We ran LDA on a CuGe2As3(100) slab (space group Imm2, No. 44) (5.9 Å film) and found that its density of states within about 0.2 eV of the Fermi level is 0.409 states/eV per atom. We ran HSE06 on a film with its surfaces parallel to the (100) planes of WMo (about 8 Å thick, with Nb for the outermost Mo) and found that its density of states within about 0.2 eV of the Fermi level is 0.633 states/eV per atom. When a Fe4CoAl(101) slab (space group P4/mmm, No. 123) (10.7 Å film) is calculated with PBEsol, the density of states within about 0.2 eV of the Fermi level is 0.875 states/eV per atom, the spin polarisation near the Fermi level is -33.75 % and the largest spin moment on one atom is 2.897 μB. When a hcp Au(11-20) slab (8.5 Å film) is calculated with PBEsol (remark: doubtful), the density of states within about 0.2 eV of the Fermi level is 0.210 states/eV per atom. We ran HSE06 on a NbMoCo4(10-10) slab (space group P-3m1, No. 164) (8.1 Å film) and found that its density of states within about 0.2 eV of the Fermi level is 0.318 states/eV per atom and its spin polarisation near the Fermi level is 28.00 %. When a film with its surfaces parallel to the (100) planes of YFe4Ge2 (about 7 Å thick) is calculated with BEEF-vdW, the density of states within about 0.2 eV of the Fermi level is 0.921 states/eV per atom, the spin polarisation near the Fermi level is -17.53 % and the largest spin moment on one atom is 2.059 μB. We ran r²SCAN on Fe (space group R-3m, No. 166) and found that its density of states within about 0.2 eV of the Fermi level is 1.264 states/eV per atom and its mean Fermi velocity is 3.139 10⁵ m/s. We ran r²SCAN on the (010) surface of Ta2Ni2GeSi (space group Pmc21) (7.1 Å film) and found that its density of states within about 0.2 eV of the Fermi level is 0.776 states/eV per atom. We ran optPBE-vdW on a Co2PtNi3(010) slab (space group Amm2, No. 38) (6.4 Å film) (remark: doubtful) and found that its density of states within about 0.2 eV of the Fermi level is 1.296 states/eV per atom. We ran PBEsol on AgAl5 (space group P-3m1, No. 164) and found that its density of states within about 0.2 eV of the Fermi level is 0.400 states/eV per atom. We ran PBEsol+SOC on Co2AgAl4 (space group R-3m, No. 166) and found that its density of states within about 0.2 eV of the Fermi level is 0.559 states/eV per atom, its largest spin moment on one atom is 0.594 μB and its largest orbital moment on one atom, in size is 0.020 μB. When the (001) surface of CaCo4Sn6 (space group I-42m) (13.9 Å film) is calculated with mBEEF, the density of states within about 0.2 eV of the Fermi level is 0.555 states/eV per atom. We ran r²SCAN on a film with its surfaces parallel to the (100) planes of HfGe2BiO8 (about 10 Å thick) and found that its density of states within about 0.2 eV of the Fermi level is 0.201 states/eV per atom. When an Y2NiAl4Si2(101) slab (space group I4/mmm, No. 139) (8.0 Å film) is calculated with LDA (remark: doubtful), the density of states within about 0.2 eV of the Fermi level is 0.527 states/eV per atom. When a RhCu5(10-10) slab (space group R32, No. 155) (6.4 Å film) is calculated with r²SCAN, the density of states within about 0.2 eV of the Fermi level is 0.550 states/eV per atom. When a ZrNiGe(001) slab (space group Pnma, No. 62) (3.6 Å film) is calculated with r²SCAN+rVV10, the density of states within about 0.2 eV of the Fermi level is 0.849 states/eV per atom. We ran HSE06 on HfTaGe (space group P4/nmm) and found that its density of states within about 0.2 eV of the Fermi level is 0.295 states/eV per atom. When an Y2Rh2Au(100) slab (space group P4/mbm, No. 127) (10.7 Å film) is calculated with r²SCAN, the density of states within about 0.2 eV of the Fermi level is 0.531 states/eV per atom. When the (010) surface of NiCu5Al4 (space group Cm) (4.1 Å film) is calculated with WC, the density of states within about 0.2 eV of the Fermi level is 0.487 states/eV per atom. We ran r²SCAN on a SrRuGa(101) slab (space group P4/nmm, No. 129) (11.3 Å film) and found that its density of states within about 0.2 eV of the Fermi level is 0.496 states/eV per atom. When a HfRuPtSi2(100) slab (space group I-4m2, No. 119) (7.9 Å film) is calculated with HISS+SOC, the density of states within about 0.2 eV of the Fermi level is 0.364 states/eV per atom. When an YSc2Pd4Zn(11-20) slab (space group R-3m, No. 166) (9.1 Å film) is calculated with r²SCAN, the density of states within about 0.2 eV of the Fermi level is 0.594 states/eV per atom. We ran HSE12s on a BaPtGa(100) slab (space group P4/nmm, No. 129) (9.3 Å film) and found that its density of states within about 0.2 eV of the Fermi level is 0.572 states/eV per atom. When a TaNb11(001) slab (space group Immm, No. 71) (9.8 Å film) is calculated with r²SCAN, the density of states within about 0.2 eV of the Fermi level is 0.880 states/eV per atom. We ran TASK on a MnRu3(100) slab (space group Pmmn, No. 59) (8.3 Å film) (remark: doubtful) and found that its density of states within about 0.2 eV of the Fermi level is 0.753 states/eV per atom, its spin polarisation near the Fermi level is 11.73 % and its largest spin moment on one atom is 4.147 μB. When Ti6BP2 (space group P-62m, No. 189) is calculated with r²SCAN-L, the density of states within about 0.2 eV of the Fermi level is 0.353 states/eV per atom. When Ti3Ru (space group Immm, No. 71) is calculated with LDA, the density of states within about 0.2 eV of the Fermi level is 1.078 states/eV per atom, the mean Fermi velocity is 2.926 10⁵ m/s, the shear modulus (Hill average) is 77.09 GPa, the Young's modulus (Hill average) is 200.6 GPa, the Poisson's ratio (Hill average) is 0.301 and the longitudinal speed of sound in a polycrystal is 6.267 km/s. We ran HSE06 on WSnS2Se2 (space group Cm) and found that its density of states within about 0.2 eV of the Fermi level is 0.247 states/eV per atom. When UNi2As2 (space group P4/nmm, No. 129) is calculated with HSE06, the density of states within about 0.2 eV of the Fermi level is 0.311 states/eV per atom, the spin polarisation near the Fermi level is 24.00 % and the largest spin moment on one atom is 2.069 μB. We ran LDA on the (100) surface of Ta8Pd (space group I4/mmm) (14.4 Å film) and found that its density of states within about 0.2 eV of the Fermi level is 0.994 states/eV per atom. We ran PBEsol on the (100) surface of Pd3Bi (space group Pmma) (7.0 Å film) and found that its density of states within about 0.2 eV of the Fermi level is 0.606 states/eV per atom. We ran optB88-vdW on a film with its surfaces parallel to the (10-10) planes of HfAgZn (about 13 Å thick (on the ordered crystal's own axes), with Cu for the outermost Ag) and found that its density of states within about 0.2 eV of the Fermi level is 0.795 states/eV per atom.